DFT results

compound	space group	system	theory	result
orthorhombic Al9Nb2Ta	Immm	(001)-oriented surface, t_film = 17.2 Å	DFT-PBEsol	specific surface energy 2.14 J m⁻²
monoclinic AlGaN4ScY	Pm	-	DFT-r2SCAN	orientationally averaged electronic relative permittivity ε_r,∞ 5.757; zero-frequency electronic refractive index (directional average) 2.399